{"compound": "Al₈Mo₃", "space_group": "C2/m, no. 12", "system": "Mo-rich by 0.2 at.%, β = 101°", "method": "PBEsol + transition-state theory with r²SCAN vibrations", "remark": "the same calculation in r2SCAN missed its lab check on diffusion in compounds; a lower path may exist", "Ea of Mo net-transport diffusivity (not tracer) at 300 °C, ∥ c [eV]": 2.84, "log₁₀(Dc / cm² s⁻¹) for net Mo transport at 100 °C (non-tracer)": -43.0, "log₁₀(Dc / cm² s⁻¹) for net Mo transport at 300 °C (non-tracer)": -29.6, "log₁₀(Dc / cm² s⁻¹) for net Mo transport at 400 °C (non-tracer)": -25.9}
{"compound": "Mo3Al", "space_group": "Pm-3n", "system": "0.2 at.% excess Mo", "method": "r²SCAN + transition-state theory with r²SCAN vibrations", "remark": "this method missed its lab check on diffusion in compounds; a lower path may exist", "local Arrhenius slope at 300 °C, as an activation energy, of the net-transport (not tracer) diffusivity of Mo [eV]": 5.12, "log₁₀(D / cm² s⁻¹) for net Mo transport at 100 °C (non-tracer)": -69.1, "log₁₀(D / cm² s⁻¹) for net Mo transport at 300 °C (non-tracer)": -45.0, "log₁₀(D / cm² s⁻¹) for net Mo transport at 400 °C (non-tracer)": -38.3, "pre-exponential factor of the net-transport (not tracer) diffusion coefficient of Mo [cm²/s]": 1, "activation volume for net-transport (non-tracer) diffusion of Mo [atomic volumes]": 0.73}
{"compound": "Al₅Mo", "space_group": "R-3c, no. 167", "system": "at stoichiometry", "method": "RPBE + transition-state theory with r²SCAN vibrations", "remark": "the same calculation in r2SCAN missed its lab check on diffusion in compounds; a lower path may exist", "Ea(Mo, ⊥ c, 300 °C) for net transport, non-tracer [eV]": 4.49, "base-10 logarithm of the in-plane (basal) diffusion coefficient of Mo for net transport rather than tracer motion, in cm²/s, at 100 °C": -59.1, "base-10 logarithm of the in-plane (basal) diffusion coefficient of Mo for net transport rather than tracer motion, in cm²/s, at 300 °C": -37.9, "base-10 logarithm of the in-plane (basal) diffusion coefficient of Mo for net transport rather than tracer motion, in cm²/s, at 400 °C": -32.1}